DFT results

Task: estimate the DFT (r2SCAN) result for ordered MgSe0.5S0.5 (I-42d, tetragonal).
Answer: ΔHf -1.56 eV per atom